Computed values

Calculations on interstitial H (charge +1; 1.7 Å into the amorphous GeO2 from the interface; nearest its centre are H at 0.0 Å, O at 1.0 Å and O at 1.7 Å) in a stack of GeO2/Ge(001) interface with PBEsol on HSE06 geometries (remark: atoms' shifts narrowly missed their lab check; one small model of the interface) yield an initial-state Ge 2p binding-energy shift caused by the defect (mean over 2 atoms 3.0 Å from the defect's centre) of 0.50 eV, an initial-state Ge 2p binding-energy shift caused by the defect (one atom 3.1 Å from the defect's centre) of 0.36 eV, an initial-state O 1s binding-energy shift caused by the defect (one atom 3.2 Å from the defect's centre) of 0.38 eV, an initial-state O 1s binding-energy shift caused by the defect (one atom 3.3 Å from the defect's centre, the lower in value of 2 sorts there) of 0.35 eV, an initial-state O 1s binding-energy shift caused by the defect (one atom 3.3 Å from the defect's centre, the higher in value of 2 sorts there) of 0.50 eV and an initial-state O 1s binding-energy shift caused by the defect (one atom 3.5 Å from the defect's centre) of 0.36 eV.